Calculated properties

1. a-Ga-Zn-O (cation ratio Ga:Zn = 2:1), Ga atom (bonded to 4 O; 3.80 Å from the defect) at an O vacancy holding one H (charge -1; as H on metal; the missing O was bonded to 2 Ga and 1 Zn; nearest metals Ga at 1.4 Å, Zn at 1.5 Å, Ga at 2.1 Å, Zn at 3.1 Å and Ga at 3.3 Å): r²SCAN (remark: such values missed their lab check; a learned potential made the glass; metals trap two of the electrons, and in HSE06 such forms are almost never as stable as charge +1) nuclear quadrupole coupling constant C_Q of ⁷¹Ga -8.5 MHz, electric field gradient asymmetry parameter 0.15
2. α-quartz SiO2 in P3221, P on Si's site next to a vacancy of O, net spin 1 μB at charge 0 and 0 μB at charge -1, in a metastable form at charge -1: HISS (remark: such barriers missed their lab check, and real ones can be far lower) ΔE_b for electron capture, q = 0 (classical, from potential energy curves along the configuration coordinate) 0.02 eV, activation barrier for capture of an electron at charge 0, Marcus model 0.03 eV
3. the reaction CH3C(CH3)OH* → CH3C(CH2)OH* + H* on Rh(111): rev-vdW-DF2 (remark: this method missed its lab check) transition-state energy relative to the adsorbed reactant 0.52 eV
4. amorphous 3:1:2 indium-gallium-zinc oxide, In atom (bonded to 6 O; 3.69 Å from the defect) at an O vacancy holding two H (charge 0; as two H on metals; the missing O was bonded to 2 In, 1 Ga and 1 Zn; nearest metals In at 2.1 Å, In at 2.1 Å, Ga at 2.3 Å, Zn at 2.8 Å and Ga at 3.3 Å): r²SCAN (remark: such values missed their lab check, which had only other elements; a learned potential made the glass; includes a lasting rearrangement of the glass; the sign means little, as η is near 1) C_Q(¹¹⁵In) 374 MHz, electric field gradient asymmetry parameter 0.91
5. pair of neutral Mn and Zn atoms in vacuum, most stable electronic state found within the spin-unrestricted approach: scalar-relativistic r2SCAN net number of unpaired electrons at 0.6 Å 3, net number of unpaired electrons at 0.7 Å 3, net number of unpaired electrons at 0.8 Å 3, net number of unpaired electrons at 0.9 Å 3, net number of unpaired electrons at 1 Å 1, net number of unpaired electrons at 1.6 Å 5
6. bare Cu(111), C atom (bonded to 3 H and Ga) of intact adsorbed GaMe, coverage 1.14 per nm²: RPBE ΔSCF on r2SCAN+rVV10 geometries (remark: not checked against measurements; the hole is probably overscreened in this small cell) core-level C 1s binding-energy shift (relative to C bonded to 3 H and Ga in gaseous GaMe, after adding the adsorbate-free surface's work function) -0.68 eV
7. RuAl (110) surface, bare before adsorption, with 1.0 × 10¹⁴ S atoms/cm² adsorbed, reaction H2S(g) → S(surface) + H2(g), 1.00 nm² supercell: r2SCAN+rVV10 (remark: this method missed its lab check; r2SCAN+rVV10's magnetism here may be an artefact) mean energy of reaction for building up this coverage from zero -2.23 eV
8. amorphous HfO2 with 6.7 OH per nm², reaction O-[C3H9Si]* + HfI4 → O-HfI3* + [C3H9Si]I at a full inhibitor layer of (dimethylamino)trimethylsilane (bound by SiMe3(NMe2) + H* → SiC3H9* + C2H7N; 2.5 per nm²), 1.19 nm² cell, gas at 10 Pa: transition-state theory on rev-vdW-DF2//r2SCAN+rVV10 (remark: not checked against measurements; from a constrained structure, not a true saddle; one patch of a glass that a learned potential made; with estimated vibrations) activation energy of the reaction from the adsorbed state, from the local Arrhenius slope at 250 °C 0.87 eV, log10(k/s⁻¹) from the adsorbed state at 250 °C 4.8, log10 of the reactive uptake coefficient at 250 °C -8.8
9. an isolated pair of neutral K and I atoms, lowest electronic state found, spin-unrestricted: scalar-relativistic r2SCAN ⟨S²⟩(R = 0.6 Å) 2.01, ⟨S²⟩(R = 0.7 Å) 2.01, ⟨S²⟩(R = 0.8 Å) 2.01, ⟨S²⟩(R = 0.9 Å) 2.00, ⟨S²⟩(R = 1 Å) 2.00, ⟨S²⟩(R = 1.1 Å) 2.01
10. C15 NaAu₂: r²SCAN unit cell dimension a 7.849 angstrom [measured: a = 7.81 Å (Cu2Mg type (C15))]
11. pair of neutral Li and Tc atoms in vacuum, zero of energy at infinitely separated atoms, lowest electronic state obtained: scalar-relativistic MP2 (remark: not checked against measurements) potential energy of interaction with the atoms 1.4 Å apart 4.600 eV, potential energy of interaction with the atoms 1.5 Å apart 3.037 eV, potential energy of interaction with the atoms 1.6 Å apart 2.029 eV, potential energy of interaction with the atoms 1.8 Å apart 1.052 eV, potential energy of interaction with the atoms 2 Å apart 0.188 eV
12. F on O's site in amorphous In-Ga-Zn oxide (In:Ga:Zn = 1:1:4), at an O site originally bonded to Zn at 1.94 Å, Zn at 1.99 Å, Zn at 2.01 Å, Zn at 2.02 Å: HISS (remark: a learned potential made the glass; not checked against measurements; one site in one model; may include the glass's own relaxation) charge-state transition level (-1/+1) under the CBM -0.58 eV
13. decomposition of surface-bound NHNH to surface-bound NHN and hydrogen adatom on Mo(111): rev-vdW-DF2 (remark: not checked against measurements) reaction energy for separately adsorbed reactants and products -0.48 eV
14. monoclinic ZrO₂(1̄11), hydroxylated (4.5 bridging OH per nm²), reaction OH* + Hacac → acac* + H2O (Hacac = acetylacetone (enol)), lateral cell area 1.33 nm², under 10 Pa of gas: transition-state theory on rev-vdW-DF2//r2SCAN+rVV10 (remark: this method missed its lab check on sticking probabilities; an upper limit; no saddle was found; with estimated vibrations) log₁₀ of the net reaction rate per surface site (s⁻¹) at 150 °C, side reactions ignored 4.3, log₁₀ of the net reaction rate per surface site (s⁻¹) at 250 °C, side reactions ignored 4.1, log₁₀ of the net reaction rate per surface site (s⁻¹) at 350 °C, side reactions ignored 3.9, log₁₀ of the net reaction rate per surface site (s⁻¹) at 450 °C, side reactions ignored 3.6
15. a-In-Ga-O (cation ratio In:Ga = 3:1), O atom (bonded to 1 In and 2 Ga at 1.86 to 2.14 Å), no defects, quench #2: LAK on r2SCAN geometries (remark: such values missed their lab check; a learned potential made the glass) oxygen-17 quadrupolar coupling C_Q 6.06 MHz
16. SiO2 on Si(001) (model 3), Si dangling bond (backed by three Si, a centre of the Pb family) with B in place of the Si near the interface, 0.9 Å into the Si from interface 1: HSE06 (remark: one site in one model; this method missed its lab check) A_iso(11B) of the atom with the highest spin population, q = -1 52.8 MHz
17. substitutional tin on an tantalum site in a-TaC, averaged over sites: PBEsol on r2SCAN geometries (remark: not checked against measurements; a learned potential made the glass) substitutional formation energy referenced to bulk Sn and bulk Ta 3.86 eV
18. Fe_W point defect in suspended monolayer 2H-WS₂: r2SCAN+rVV10 (remark: such values missed their lab check) charge-state transition level (0/+1) referenced to the VBM 0.27 eV, charge-state transition level (0/+1) under the CBM 1.70 eV, defect level ε(+1/0) with respect to the vacuum level -5.68 eV, charge-state transition level (-1/0) referenced to the VBM 1.32 eV, charge-state transition level (-1/0) under the CBM 0.65 eV, defect level ε(0/-1) with respect to the vacuum level -4.63 eV
19. aqueous complex formation ([Zn(H₂O)₆]^2+ + CN^- = [Zn(CN)(H₂O)₅]^+ + H₂O), ligand, in any protonation state: cyanide: DLPNO-CCSD(T)/CBS//B3LYP-D4 plus ωB97M-V/SMD solvation with no outer waters (remark: the same calculation in ωB97M-V/SMD missed its lab check; the method's mean absolute error on like measurements is 9.5 log units) log stability constant (log₁₀ K) at 25 °C 11.2
20. SiHCl₂(ads) → SiHCl(ads) + Cl(ads) on Si-terminated CoSi₂(111): RPBE//rev-vdW-DF2 (remark: not checked against measurements) reaction energy for separately adsorbed reactants and products 0.02 eV
21. one additional O atom incorporated in an amorphous Ta₅₀Si₂₀N₃₀ matrix, averaged over supercells, no ZPE correction: r²SCAN (remark: not checked against measurements; the glass itself settled at a site, which makes this unsure; for H in metallic glasses such barriers are mostly above the measured ones; a learned potential made the glass) activation energy for diffusion 2.24 eV
22. 3C-silicon carbide, iron incorporated on the silicon sublattice, 1 × 10²⁰ cm⁻³ defects in the +1 charge state, 1 unpaired electron each, excluding scattering by free carriers: HSE06 (partly with r2SCAN force constants) + T-matrix and Boltzmann transport (remark: the same calculation in r2SCAN missed its lab check on dopants that give free carriers; the defect's scattering is probably a little low; leaves out scattering by the defect's spin or reorientation; may not be converged in the phonon mesh; from a small supercell, whose images affect the defect strongly) lattice thermal conductivity reduction at room temperature 50 %, Δ(1/κ) at room temperature 1.8 m K/kW
23. Nb in Im-3m, V on Nb's site at the coherent twin boundary on (112), after sliding sideways from the ideal structure: RPBE on r2SCAN geometries (remark: not checked against measurements; the reference site may not be converged; this method finds another magnetic state) segregation energy at the site closest to the fault plane (negative = bound) -0.036 eV
24. amorphous InGaZnO4, O atom (bonded to 1 Ga and 2 Zn at 1.87 to 2.05 Å), defect-free, quenched sample 4: LAK on r2SCAN geometries (remark: such values missed their lab check; a learned potential made the glass) oxygen-17 quadrupolar coupling C_Q 3.12 MHz
25. β-silicon nitride, germanium incorporated on the silicon sublattice paired with the oxygen interstitial, charge -1, spin 1/2, about C1 symmetry, nucleus: O with 1 Si at 1.76 Å, part of the defect and with the most spin: r2SCAN on HSE06 geometries (remark: this charge is never the stable one; in a test radical the isotropic part was over 25% off the all-electron value) Fermi contact hyperfine coupling a_iso of ¹⁷O -88.0 MHz, ¹⁷O anisotropic hfi parameter (A∥ − a)/2 -116 MHz
26. gaseous RuF3(OH)⁻, anion of: trifluoro(hydroxo)ruthenium: ωB97M-V//ωB97X-D3(BJ) multiplicity of the electronic ground state 4
27. pair of neutral Si and Ca atoms in vacuum, zero of energy at infinitely separated atoms, lowest electronic state obtained: scalar-relativistic MP2 (remark: not checked against measurements) potential energy of interaction with the atoms 1 Å apart 80.91 eV, potential energy of interaction with the atoms 1.1 Å apart 52.41 eV, potential energy of interaction with the atoms 1.2 Å apart 34.20 eV, potential energy of interaction with the atoms 1.3 Å apart 22.67 eV, potential energy of interaction with the atoms 1.4 Å apart 15.34 eV, potential energy of interaction with the atoms 1.5 Å apart 10.61 eV
28. single hafnium atom on free-standing graphene with a divacancy whose 4 rim atoms alternate N, O, N, ...: RPBE on r2SCAN+rVV10 geometries (remark: not checked against measurements; leaving the opening costs more) out-of-plane migration barrier through the layer, starting at the deepest site 2.94 eV
29. the Σ11 (77-1)/(-5-57)[1-10] asymmetric tilt grain boundary in diamond-cubic Ge: PBEsol (remark: not checked against measurements; a lower structure may exist; may depend on the cell's size) interfacial work of separation 1.72 J/m^2
30. alpha-AlF3 in R-3c, interstitial Co: r2SCAN with HSE06 band edges (remark: a lower state may be missing; less sure for a partly filled d or f shell; an unsure finite-size correction; the host's gap may be too narrow) charge-state transition level (+1/+2) referenced to the VBM 5.24 eV, charge-state transition level (+1/+2) under the CBM 5.27 eV
31. bare TiN(100), bis(ethylcyclopentadienyl)ruthenium adsorbed on a full inhibitor layer of butanethiol (bound by BuSH → C4H9S* + ½ H2; 5.6 per nm²), 1.78 nm² cell: optB88-vdW//r2SCAN+rVV10 (remark: not checked against measurements; its electronic state is in doubt; the reference layer relaxed to a lower form) molecular ΔE_ads (negative for binding) -0.62 eV
32. HF-mediated Si–O bond scission in the SiO₂ model cluster Si(OSiH₃)F₂-OSiH₃ in water, 6 extra explicit H2O, [etchant] = 1 M, associative pathway: r2SCAN-D4/SMD//B3LYP-D4 (remark: this method missed its lab check; the change with temperature is unreliable) base-10 logarithm of the per-bond Eyring rate in s⁻¹ at 80 °C and an etchant concentration of 1 mol L⁻¹ 5.8